Calculated properties

r2SCAN run on polar orthorhombic (Pca21) Hf0.5Zr0.5O2 with Ce on 6.25% of the cation sites, (111) film at -3% biaxial strain, one quasi-random Hf15Zr15Ce2O64 cell, uniform polarization reversal with oxygen crossing the cation planes, through Pbcm (remark: the same calculation in r2SCAN+rVV10 missed its lab check; real films switch at far lower fields) finished: E_c,int from the path's maximum slope, forward direction = 16.2 MV/cm, intrinsic coercive field from the maximum slope of the switching path, backward = 15.0 MV/cm
HSE06 on r2SCAN geometries run on a-In–Ga–Zn–O with cation ratio In:Ga:Zn = 1:2:1, In atom (bonded to 5 O; 3.50 Å from the defect) at an O vacancy holding two H (charge +2; as one H on metal and a hydroxyl; the missing O was bonded to 1 In, 2 Ga and 1 Zn; nearest metals Zn at 1.8 Å, In at 2.0 Å, Ga at 2.4 Å, Ga at 2.8 Å and Ga at 3.2 Å) (remark: such values missed their lab check, which had only other elements; a learned potential made the glass; includes a lasting rearrangement of the glass) finished: ¹¹⁵In quadrupole coupling C_Q (eQV_zz/h) = 288 MHz
a collision-limit estimate on ωB97M(2)//PBE0-D3(BJ) run on gas-phase reaction IrH(PF3)4 → Ir(PF3)4 + H (remark: not checked against measurements) finished: upper bound on log10(k∞/s⁻¹) at 200 °C = -21.2, upper bound on log10(k∞/s⁻¹) at 300 °C = -14.3, upper bound on log10(k∞/s⁻¹) at 400 °C = -9.5
ωB97M-V/SMD//B3LYP-D4 run on hydrolysis of the Si–Cl bond in SiH2(SiH3)–Cl (a cluster model of halogen-etched silicon) in aqueous solution, 3 further explicit waters, in pure water, associative path (remark: this method missed its lab check; the change with temperature is unreliable; rough, as its top isn't a saddle) finished: Gibbs free energy barrier at 80 °C (largest rise from the reactants or any preceding minimum) = 30.7 kJ mol⁻¹, log10 of the Eyring rate constant per bond (s⁻¹) in pure water at 80 °C = 8.3, Gibbs free energy barrier at 160 °C (largest rise from the reactants or any preceding minimum) = 43.0 kJ mol⁻¹, log10 of the Eyring rate constant per bond (s⁻¹) in pure water at 160 °C = 7.8
r2SCAN+rVV10//rev-vdW-DF2 run on bond scission of adsorbed COOH that gives COH* and O* on molybdenum (110) (remark: not checked against measurements) finished: energy change of the surface reaction, each species adsorbed on its own = -1.51 eV
PBEsol ΔSCF on r2SCAN+rVV10 geometries run on bare Ru(0001) slab, F atom (bonded to 3 Ru of the surface; one of 2 alike) of reacted NF3 (split into N (on Ru) and 3 × F (on Ru)), coverage 0.99 per nm² (remark: not checked against measurements; other products may be lower) finished: F 1s binding energy plus the adsorbate-free surface's work function minus the 1s binding energy of F bonded to N in gaseous NF3 = -6.32 eV
r2SCAN run on amorphous InZnO_x (In/Zn = 1/3), In atom (bonded to 5 O at 2.09 to 2.15 Å), defect-free, quenched sample 4 (remark: such values missed their lab check, which had only other elements; a learned potential made the glass) finished: ¹¹⁵In quadrupole coupling C_Q (eQV_zz/h) = 131 MHz, electric-field-gradient (EFG) asymmetry η = 0.52
HSE06 on r2SCAN+rVV10 geometries run on 4-layer stack of H-MoTe2 in AbA CaC AbA BcB stacking, sites lettered from the bottom, anions in capitals (remark: not checked against measurements) finished: fraction of the CBM probability density in layer 1 from the bottom = 16 %, fraction of the CBM probability density in layer 2 from the bottom = 47 %, fraction of the CBM probability density in layer 3 from the bottom = 30 %, fraction of the CBM probability density in layer 4 from the bottom = 7 %
r2SCAN run on oxygen vacancy with 2 incorporated hydrogen atoms near the interface of amorphous Al2O3 on amorphous InGaZnO4, 0.4 Å into the amorphous Al2O3 from interface 2 (remark: one site in one model; the passivant doesn't stay bonded at the defect; this method missed its lab check) finished: O-H bond distance, charge state +4 = 0.991 Å, harmonic O-H stretching-mode wavenumber (q = +4) = 3209 1/cm, anharmonic ν(O-H), q = +4 = 2876 1/cm, harmonic O-D stretch wavenumber at charge state +4 = 2337 1/cm, anharmonic O-D stretch wavenumber at charge state +4 = 2162 1/cm
PBE0-D3(BJ) run on gas-phase reaction Hf(NEt2)4 + H2O → Hf(NEt2)3(OH) + HNEt2 (remark: not checked against measurements) finished: heat of reaction at 298 K (ΔH, negative if exothermic) = -61.4 kJ mol⁻¹, reaction entropy at 298 K and 1 bar = 44 J/(mol K)
PBEsol ΔSCF on r2SCAN+rVV10 geometries run on clean (100) facet of the cubic polymorph of TaN (distorted structure), F atom (bonded to Ta of the surface; one of 2 alike) of reacted F2 (split into 2 × F (on Ta)), coverage 0.65 per nm² (remark: its lab check passed, but had no case like this; the thin slab distorts; the surface is metastable, as it has a lower form; the slab is probably too thin, so it may be 0.4 eV off; other products may be lower) finished: F 1s core-level binding energy relative to E_F (calibrated against one experimental peak) = 684.19 eV
HSE06 run on InGaZnO4 (P2/m), W substituting for In complexed with a Zn vacancy, Ga and Zn ordered in rows, charge +2, spin 1/2, on the In site with 6 O at a mean 2.19 Å, about C1 symmetry, nucleus: Ga with 4 O at 1.85 to 1.88 Å, 2.54 Å from the atom with the most spin (remark: not fully relaxed) finished: ⁶⁹Ga quadrupole coupling constant = 13.8 MHz, EFG asymmetry (V_xx − V_yy)/V_zz = 0.77, spin-up minus spin-down electron count in the atom's Voronoi cell = -0.004 electrons, l = 0 projected spin population in the atom's PAW sphere = -0.003 electrons, p contribution to the site's PAW-sphere spin magnetisation = -0.005 electrons, d-projected spin magnetization within the atom's PAW sphere = 0.001 electrons
rev-vdW-DF2 run on Cl loss from Si2Cl6* to give SiCl2SiCl3* and Cl* on the Si-terminated (112) facet of tetragonal-phase MoSi2 already carrying 9.7 O adatoms per nm², 1.24 nm² cell (remark: this method missed its lab check on clean surfaces' barriers; the layer has a lower arrangement that the search missed; the surface itself rearranges; counts from the reactant's rearranged layer; the search may have missed a lower arrangement of the layer; may include a further rebuilding of the surface; the barrier may be too low, as DFT didn't follow the whole path) finished: E_TS − E(gas-phase reactant) = 0.42 eV
rev-vdW-DF2//r2SCAN+rVV10 run on clean GaN(10-10) with one Al atom substituted at the nearest same-type surface site not bonded to the reaction site, reaction NH3(g) → NH2* + H* (dissociative adsorption; NH2 goes to the Ga atom and H to the N atom) at two bonded surface atoms (bare Ga and bare N), 1.32 nm² cell (remark: r2SCAN+rVV10 missed its lab check on barriers; a higher saddle may lie on the way) finished: relative energy of the transition state (zero = separated reactants) = -0.67 eV, activation energy for the back reaction = 1.27 eV
PBEsol + non-self-consistent spin-orbit coupling on rescaled r2SCAN geometries run on Ta (Im-3m), suspended (110)-oriented film, 1.4 nm in thickness,, 6 atomic layers, 300 K, current along [001] (remark: not checked against measurements) finished: width-normalised Sharvin conductance G_Sh/W = 30.0 G₀/nm, ballistic electrical conductance divided by cross-section area = 1.67 ×10¹⁵ S/m², per-area ballistic conductance ratio (G/A)/(G/A)_bulk = 0.896, conductivity ratio σ/σ_bulk assuming equal, constant relaxation times = 0.796
transition-state theory with Eckart tunneling on ωB97M-V//ωB97X-D3(BJ) run on the gas-phase abstraction Pt(MeCp)(CH3)3 + H → Pt(cyclo[C(CH2)CHCHCHCH])(CH3)3 + H2 (remark: not checked against measurements) finished: base-10 logarithm of the limiting high-pressure rate constant k_∞ in cm³ molecule⁻¹ s⁻¹ at 100 °C = -14.6, base-10 logarithm of the limiting high-pressure rate constant k_∞ in cm³ molecule⁻¹ s⁻¹ at 200 °C = -13.8, base-10 logarithm of the limiting high-pressure rate constant k_∞ in cm³ molecule⁻¹ s⁻¹ at 300 °C = -13.3, base-10 logarithm of the limiting high-pressure rate constant k_∞ in cm³ molecule⁻¹ s⁻¹ at 400 °C = -12.9
HSE06 on r2SCAN geometries run on amorphous In-Ga oxide (In:Ga = 2:1), Ga atom (bonded to 4 O at 1.82 to 1.95 Å), defect-free, quenched sample 2 (remark: such values missed their lab check; a learned potential made the glass) finished: NQCC C_Q for Ga-71 = 26.4 MHz
r2SCAN on r2SCAN+rVV10 geometries run on bare W(110) slab, surface W atom (bonded to 10 W, and to C and Ru of the adsorbate; level with the adsorbate-free surface's top heavy atom) beside intact adsorbed RuCp2, coverage 0.88 per nm² (remark: partly dissociated, with a bond stretched by over 18%) finished: initial-state Bader charge of W (no core hole) = 0.23 e, atoms-in-molecules (AIM) charge on W with the core vacancy present and its charge counted = -0.37 e
PBEsol run on fcc Ir, substitutional Ta dopant (remark: this method missed its lab check) finished: elastic dipole P, with P_ij = P δ_ij (positive for expansion of the host) = 6.6 eV
r2SCAN+rVV10 run on wurtzite Al0.67Sc0.33N with 16.7% La on the cation sublattice, (0001) film at -2% biaxial strain, one quasi-random Al24Sc16La8N48 cell finished: average QTAIM atomic charge of Al = 2.48 e, average QTAIM atomic charge of Sc = 1.87 e, average QTAIM atomic charge of La = 1.80 e, average QTAIM atomic charge of N = -2.16 e
rev-vdW-DF2//r2SCAN+rVV10 run on EtSH adsorbed on amorphous SiO2 with 2.1 OSiMe3 and 2.1 OH per nm², coverage 0.69 per nm², intact (remark: not checked against measurements; distant slab atoms move, so it may depend on the cell's size; one small patch, and a learned potential made the glass; the surface is metastable, as it has a lower form) finished: adsorption energy E_ads (negative = exothermic) = -0.45 eV
harmonic transition-state theory on rev-vdW-DF2 run on reaction Ni(CH2CHCH2)(Cp)* → Ni(cyclo[CCHCHCHCH])(CH2CHCH2)* + H* on Ni-terminated δ-Ni2Si(100) (axes b < a < c) (remark: this method missed its lab check on barriers; close to its periodic image, so may depend on the cell's size; the barrier may be too low, as DFT didn't follow the whole path) finished: lg(k_fwd/s⁻¹) at 200 °C = -0.5, lg(k_fwd/s⁻¹) at 300 °C = 1.9, lg(k_fwd/s⁻¹) at 400 °C = 3.6, 300 °C reverse rate constant per site at unit coverages, log10(k/s⁻¹) = 1.6, log10 of the reactive sticking probability at 300 °C = 0.0
PBEsol + Kubo-Greenwood run on ZrSi (Cmcm), randomly placed Si atoms on Zr sites, 6.2 per 100 lattice sites, or 12% of the Zr sites, atoms at rest, averaged over directions (remark: not checked against measurements; many defects may have changed form on relaxing; not fully relaxed) finished: residual resistivity ρ_0 = 146 μΩ·cm, residual electrical resistivity normalized by defect concentration = 23 μΩ cm per % of sites
optB88-vdW//rev-vdW-DF2 run on elementary step Al(CH3)3F* + * → Al(CH3)2F* + CH3* on Al-terminated Al3Ta(110) (remark: the same calculation in rev-vdW-DF2 missed its lab check) finished: activation energy from the adsorbed reactant = 0.30 eV
ωB97M-V//ωB97X-D3(BJ) run on the gas-phase ligand exchange Si(CH3)3(N(CH3)2) + Zn(C2H5)2 → Si(CH2CH3)(CH3)2(N(CH3)2) + Zn(C2H5)(CH3) (remark: not checked against measurements) finished: activation enthalpy at 298 K relative to the separated reactants on the singlet surface = 148.2 kJ mol⁻¹
r2SCAN run on Si-doped t-ZrO2 (P42/nmc) at 6.25% of cation sites, with dopants filling successive neighbouring cation planes perpendicular to the polar-phase b axis, stress-free, Zr30Si2O64 cell (remark: not checked against measurements) finished: min(a_pc, b_pc, c_pc) = 5.075 Å, intermediate pseudocubic lattice constant = 5.079 Å, longest edge of the pseudocubic cell = 5.184 Å
r2SCAN run on a-In–Ga–Zn–O with cation ratio In:Ga:Zn = 1:1:2, O atom (bonded to 2 In and 2 Zn; 3.63 Å from the defect) at interstitial H (charge -1; as a hydroxyl; nearest metals Ga at 2.5 Å, Zn at 2.8 Å, In at 2.9 Å, Ga at 3.0 Å and Zn at 3.3 Å) (remark: not checked against measurements; a learned potential made the glass; metals trap two of the electrons, and in HSE06 such forms are almost never as stable as charge +1; includes a lasting rearrangement of the glass; without the cell's charged background, about 0.2 eV higher per unit of positive charge; with the core hole its sign may differ) finished: initial-state O 1s core-level binding energy shift relative to the O average in the defect-free film = 0.05 eV, initial-state chemical shift of the O 1s XPS binding energy from the same atom's defect-free value = 0.24 eV
harmonic transition-state theory on rev-vdW-DF2 run on elementary step Co(CO)3(NO)* + * → Co(CO)3* + NO* on Si-terminated CoSi2(111) (remark: this method missed its lab check on barriers; the path may rise further; only an estimate, as no saddle converged) finished: lg(k_fwd/s⁻¹) at 200 °C = 7.4, lg(k_fwd/s⁻¹) at 300 °C = 8.2, lg(k_fwd/s⁻¹) at 400 °C = 8.7, 300 °C reverse rate constant per site at unit coverages, log10(k/s⁻¹) = -2.0, log10 of the reactive sticking probability at 300 °C = -5.5
HSE06 on r2SCAN+rVV10 geometries run on anatase-type TiO2 with Ti-site co-doping by 1 Sc and 1 P per 8 formula units, lowest arrangement found, stress-free (remark: the same calculation in r2SCAN+rVV10 missed its lab check; these methods wrongly put other TiO2 phases below rutile) finished: energy difference ΔE relative to the rutile structure = -111.6 meV per formula unit
HSE06 run on β-Ga2O3 (C2/m), Ag on Ga's site, on the Ga site with 6 O neighbours at a mean 2.00 Å, net spin 1 μB at charge +1 and 2 μB at charge 0 (remark: the host also self-traps holes; from an extrapolated curve; such barriers missed their lab check, and real ones can be far lower) finished: classical hole capture barrier at charge 0 from the configuration coordinate diagram = 0.01 eV
detailed balance with unit sticking on rev-vdW-DF2 run on SiI3CH2CHCH2/IrSi(011), Si-terminated, axes b < a < c (remark: this method missed its lab check on binding energies) finished: log₁₀ of the desorption rate coefficient in s⁻¹ at 200 °C = 3.7, log₁₀ of the desorption rate coefficient in s⁻¹ at 300 °C = 6.6, log₁₀ of the desorption rate coefficient in s⁻¹ at 400 °C = 8.5
r2SCAN+rVV10//rev-vdW-DF2 run on MoF6 adsorbate on Mo3Si(110), Si-terminated (remark: the same calculation in rev-vdW-DF2 missed its lab check on binding energies) finished: harmonic free energy of adsorption at 10 Pa and 200 °C = -1.45 eV, harmonic free energy of adsorption at 10 Pa and 300 °C = -1.22 eV, harmonic free energy of adsorption at 10 Pa and 400 °C = -1.00 eV